Computed values

Task: estimate the DFT (r2SCAN) result for orthorhombic Ba3Ag in Pnma.
Answer: density 4.30 g/cm³, cohesive energy 2.38 eV/atom and states at Fermi level 0.84 per eV per atom

Q: What does DFT (r2SCAN) give for tetragonal TiZn3Si in P4/nmm?
A: The density is 6.29 g/cm³, the energy above competing phases is 102 meV/atom, the cohesive energy is 2.97 eV/atom and the states at Fermi level is 0.35 per eV per atom.

Task: estimate the DFT (r2SCAN) result for hexagonal Ta5N6 in P63/mcm.
Answer: density 13.53 g/cm³, energy above competing phases 18 meV/atom, cohesive energy 7.54 eV/atom and states at Fermi level 0.35 per eV per atom

Task: estimate the DFT (r2SCAN) result for hexagonal ThP in P63/mmc (spin-unpolarized).
Answer: density 8.37 g/cm³, cohesive energy 6.14 eV/atom and states at Fermi level 0.569 per eV per atom
In experiments on ThP (Fm-3m), the cohesive energy is 1270 kJ/mol (heats of formation). In experiments on ThP (cubic, Fm-3m), the density is 8.81 g/cm³.

Q: What does r2SCAN+U give for Tm2Cu(SO4)2(TeO3)2 in P-1?
A: The density is 5.74 g/cm³ and the energy above competing phases is -8 meV/atom.

Task: estimate the DFT (r2SCAN) result for cubic V6Cr6Ge3Si in Pa-3.
Answer: density 7.21 g/cm³, energy above competing phases 33 meV/atom, cohesive energy 4.34 eV/atom and states at Fermi level 0.39 per eV per atom

Task: estimate the DFT (r2SCAN) result for hexagonal WTc3 in P63/mmc.
Answer: density 13.51 g/cm³, energy above competing phases 141 meV/atom, cohesive energy 6.55 eV/atom and states at Fermi level 1.16 per eV per atom

Task: estimate the DFT (r2SCAN) result for tetragonal CaPr2ErZn2 in P4/mmm.
Answer: density 5.96 g/cm³, energy above competing phases 19 meV/atom and states at Fermi level 0.73 per eV per atom

Task: estimate the DFT (r2SCAN) result for trigonal Ti2SnO6 in P321.
Answer: density 5.32 g/cm³, energy above competing phases 30 meV/atom and cohesive energy 6.11 eV/atom

Task: estimate the DFT (r2SCAN) result for monoclinic Cu2BeRe6Te3S8 in C2/c.
Answer: density 6.92 g/cm³ and cohesive energy 4.83 eV/atom

Q: What does r2SCAN+rVV10 give for rhombohedral MgAl(BO3)(CO3) in R3?
A: The density is 3.28 g/cm³, the energy above competing phases is 32 meV/atom and the cohesive energy is 6.27 eV/atom.

Q: What does DFT (PBEsol) give for LuMgHf2N4 in Imma?
A: The density is 10.94 g/cm³, the energy above competing phases is 15 meV/atom and the states at Fermi level is 0.14 per eV per atom.

Task: estimate the r2SCAN+rVV10 result for tetragonal YInTe4 in I4/mcm.
Answer: density 6.06 g/cm³, energy above competing phases 146 meV/atom and cohesive energy 3.58 eV/atom

Q: What does DFT (r2SCAN) give for rhombohedral ZnCN2 in R-3m?
A: The density is 4.13 g/cm³, the energy above competing phases is 52 meV/atom and the cohesive energy is 4.76 eV/atom.

Task: estimate the DFT (r2SCAN) result for tetragonal ordered Mg0.5Zn0.5Te in I-42d.
Answer: density 4.60 g/cm³, energy above competing phases 14 meV/atom and cohesive energy 2.73 eV/atom

Task: estimate the DFT (PBEsol) result for La2Y in P63/mmc.
Answer: density 6.18 g/cm³, energy above competing phases 12 meV/atom and states at Fermi level 1.73 per eV per atom

Q: What does DFT (r2SCAN) give for tetragonal YTaFe2Ru2Sn2 in P-4m2?
A: The density is 10.18 g/cm³, the cohesive energy is 5.24 eV/atom and the states at Fermi level is 0.519 per eV per atom.

Task: estimate the DFT (r2SCAN) result for rhombohedral Ba4Bi3SiO12 in R-3.
Answer: density 7.75 g/cm³, energy above competing phases 125 meV/atom, cohesive energy 4.87 eV/atom and states at Fermi level 0.17 per eV per atom

Q: What does DFT (r2SCAN) give for tetragonal Cu2BeSiSe4 in I-4?
A: The density is 5.07 g/cm³, the energy above competing phases is 3 meV/atom and the cohesive energy is 3.81 eV/atom.

Task: estimate the r2SCAN+rVV10 result for orthorhombic BeCdAs4 in F222.
Answer: density 5.52 g/cm³, energy above competing phases 108 meV/atom and cohesive energy 2.99 eV/atom

Q: What does DFT (PBEsol) give for cubic Lu4N3 in I-43m?
A: The density is 11.65 g/cm³, the energy above competing phases is 2 meV/atom and the states at Fermi level is 0.26 per eV per atom.

Task: estimate the DFT (r2SCAN) result for tetragonal Li2AgTaTe4 in P-42m.
Answer: density 4.80 g/cm³, energy above competing phases 20 meV/atom and cohesive energy 3.51 eV/atom

Q: What does DFT (r2SCAN) give for trigonal Zr2N in P-3m1?
A: The density is 6.65 g/cm³, the energy above competing phases is 38 meV/atom, the cohesive energy is 6.73 eV/atom and the states at Fermi level is 0.63 per eV per atom.

Q: What does DFT (PBEsol) give for cubic Ti3Cu in Pm-3n?
A: The density is 5.76 g/cm³, the energy above competing phases is 15 meV/atom and the states at Fermi level is 1.26 per eV per atom.

Task: estimate the DFT (r2SCAN) result for tetragonal ZnSi6P2 in I41/amd.
Answer: density 2.78 g/cm³, energy above competing phases 39 meV/atom and cohesive energy 4.17 eV/atom

Q: What does DFT (r2SCAN) give for YTiTaO6 in Pna21?
A: The density is 6.52 g/cm³ and the energy above competing phases is -10 meV/atom.

Q: What does DFT (r2SCAN) give for orthorhombic ordered Ga0.5Al0.5P in Pmc21?
A: The density is 3.22 g/cm³, the energy above competing phases is 11 meV/atom and the cohesive energy is 3.92 eV/atom.

Task: estimate the rev-vdW-DF2 result for Pt2Se3 in R-3m.
Answer: density 10.30 g/cm³, energy above competing phases 7 meV/atom and states at Fermi level 0.30 per eV per atom

Task: estimate the r2SCAN+rVV10 result for tetragonal Sc14Os3Te8 in P4/mnc.
Answer: density 6.23 g/cm³, energy above competing phases -49 meV/atom, cohesive energy 5.26 eV/atom and states at Fermi level 0.19 per eV per atom

Q: What does DFT (r2SCAN) give for BeSiN2 in R3m?
A: The density is 3.22 g/cm³, the energy above competing phases is 166 meV/atom and the cohesive energy is 5.74 eV/atom.
In experiments on BeSiN2 (wurtzite, P63mc), the density is 3.24 g/cm³ (X-ray density).

Task: estimate the r2SCAN+rVV10 result for rhombohedral Ca6N2Te3 in R-3c.
Answer: density 4.00 g/cm³, energy above competing phases -76 meV/atom and cohesive energy 4.34 eV/atom

Task: estimate the DFT (r2SCAN) result for theta-Al2O3.
Answer: density 3.62 g/cm³ and cohesive energy 6.43 eV/atom
When it is measured, the density is 3600 kg/m³ (θ, approximate value). When Al2O3 (phase not stated) is measured, the cohesive energy is 6.39 eV per atom.